r2SCAN run on HfZrMoAu [P4mm] finished: resistivity from phonons at 300 K (in the basal plane) = 27.56 μΩ cm, resistivity from phonons at 300 K (along c) = 22.77 μΩ cm, electron-phonon coupling constant λ = 0.546, electrons' mean free path at 300 K = 4.885 nm